First-principles data

Compound & Symmetry & System & Functional & Remark & Result \\
\hline
corundum (Al$_2$O$_3$) & - & Zn–Y defect pair (Zn$_{Al}$–Y$_{Al}$), charge +1, spin 1, about C1 symmetry, nucleus: Al with 6 O at 1.83 to 2.01 Å, 1.89 Å from the atom with the most spin & r2SCAN on HSE06 geometries & - & quadrupole coupling eQVzz/h of ²⁷Al -2.53 MHz; net spin on the atom (in its Voronoi cell) -0.007 electrons \\
wurtzite AlN & P63mc & Be on Al's site next to Mg on Al's site, charge 0, spin 1, about C1 symmetry, nucleus: Al with 4 N at 1.83 to 1.89 Å, 1.89 Å from the atom with the most spin & DD-PBE0 on HSE06 geometries & the sign means little, as η is near 1 & quadrupole coupling eQVzz/h of ²⁷Al 5.21 MHz \\